G₀W₀@r²SCAN predicts that Cs<sub>3</sub>ZnBr<sub>5</sub> [I4/mcm] (start: r²SCAN) has a lowest direct r2SCAN+G0W0 bandgap of 6.64 eV and a direct QP gap minus fundamental QP gap (G_0W_0 from r2SCAN) of 0.00 eV.

DFT (r2SCAN) gives the (221) face of L12 PdCu<sub>3</sub> [Pm-3m] a surface formation energy of 1.71 J m-2.

DFT (r2SCAN) gives GaSn<sub>2</sub>Bi [I-42d] a bulk modulus B of 42 GPa.

r²SCAN+rVV10 gives the (110) surface of Cd4SeS3 [Pmn21] a surface formation energy of 0.52 J m-2.